Simulation summary

At the PET-OMAD-S (machine-learned potential) level, chalcopyrite magnesium silicon phosphide (No. 122) ((001) in-plane biaxial strain of +1.5%) shows an energy relative to the unstrained structure of 1.996 meV per atom and an average in-plane normal stress (+ tensile, − compressive) of 0.974 GPa.